DFT results

We ran rigid-ion Morse (force field) on Zn4SiGe3O12 (P-1) and found that its Hill shear modulus is 119.5 GPa, its Young's modulus E in the Hill approximation is 303.9 GPa, its maximum phonon frequency at Γ (simulation cell) is 911.5 cm^-1, its ΔH_mix relative to ZnGeO3 (Pnma) and ZnSiO3 (Pnma) is 3.568 meV atom⁻¹, its Poisson's ratio (Hill) is 0.272 and its speed of sound (longitudinal, polycrystalline) is 7.728 km s⁻¹.

We ran HSE06 on the Nb5Cu(1 1 0) surface (P4/mmm) (thickness t = 4.7 Å) and found that its vacuum work function is 4.40 eV.

When the (001) surface of LiUN2 (I41/amd) (16.5 Å film) is calculated with PBEsol+SOC (remark: doubtful), the total magnetic moment per atom is 0.14 μB/atom.

We ran PBEsol on RuPb2 (P4_2/mnm) and found that its DOS near E_F (about ±0.4 eV) is 0.541 states/eV per atom, its Hill shear modulus is 35.51 GPa, its Young's modulus E in the Hill approximation is 94.06 GPa and its Poisson's ratio (Hill) is 0.324.

When the (100) surface of CaFeNiAs2 (I-4m2) (7.9 Å film) is calculated with PBEsol+DMFT (remark: not the ground state), the long-time d-shell moment in the paramagnet (maximum over sites) is 2.081 μB and the maximum equal-time d-shell moment is 2.412 μB.

When HfGeO4 (P4/nbm) is calculated with r2SCAN, the median optical transition energy is 10.00 eV.

When a neutral N interstitial in La3Sc2Ge3 (P6_3/mcm) (32-site supercell, all Δμ = 0 relative to the elemental phases) is calculated with OFR2 (remark: doubtful: it includes the strain energy of another functional's geometry), the E_form is -3.33 eV.

We ran HSE06 on the Ba2GaSe(0 0 1) surface (Cmcm) (thickness t = 4.5 Å) and found that its computed energy band gap is 0.50 eV.

We ran rVV10 on a sheet of NiTa2Se6 (C2/m) (1 layer) and found that its vacuum work function is 5.26 eV.

We ran MS0 on the ordered MgSe0.5Te0.5(10-10) surface (R-3m) (thickness t = 10.4 Å) and found that its CBM depth below vacuum is 3.64 eV.

We ran r2SCAN+SOC on the neutral Zr vacancy (site 3 of 3) in Zr5C3Sn2 (P-1) (30 atoms per supercell) and found that its DOS near E_F (about ±0.4 eV) is 0.315 states/eV per atom.

We ran PBEsol on a Te-for-As substitution in Zn2Si2P3As (C2) (1-in-4 replacement) and found that its substitution energy is 1.18 eV.

We ran r2SCAN on a neutral Bi-on-Mg antisite in Mg2BiO4 (I41/amd) (28-atom cell) and found that its DOS near E_F (about ±0.4 eV) is 0.204 states/eV per atom.

We ran TPSS on Sc3Hf2ZrIr6 (Cmmm) (remark: doubtful: it includes the strain energy of another functional's geometry) and found that its E_f is -0.95 eV per atom.

When Fe2Co3Pd2 (C2/m) is calculated with EAM (force field), the Hill shear modulus is 49.82 GPa, the Young's modulus E in the Hill approximation is 136.0 GPa, the maximum phonon frequency at Γ (simulation cell) is 257.1 cm^-1, the Poisson's ratio (Hill) is 0.365, the speed of sound (longitudinal, polycrystalline) is 4.958 km s⁻¹ and the v_t (polycrystal) is 2.284 km s⁻¹.

When a neutral He interstitial in Li9NS3 (Pm-3m) (52-site supercell, all Δμ = 0 relative to the elemental phases) is calculated with r2SCAN, the E_form is 0.79 eV.